Computed values

With r2SCAN meta-GGA, we obtain for MgBeAs₂ (space group No. 12) a net spin moment of 0.0 μB/atom.

Calculations on Zr₃GeO₇ (space group No. 160) with r2SCAN meta-GGA yield a largest squared coupling factor of the longitudinal thickness mode of 5.2 %, a maximum longitudinal piezoelectric strain coefficient of 10.0 pC/N, a largest e33 over all crystal orientations of 1.79 C/m2, a maximum effective transverse piezoelectric coefficient e31,f of 1.89 C/m2, a piezoelectric voltage coefficient g33 along the direction of its maximum of 47.0 mV m/N and a (e31,f²/ε)_max of 17.8 GPa.

With r2SCAN+rVV10, we obtain for α-HgI₂ (space group No. 137) a net spin moment of 0.0 μB/atom.

With r2SCAN meta-GGA, we obtain for Ti₃Mo₂Si₃C (space group No. 20) a net spin moment of 0.0 μB/atom.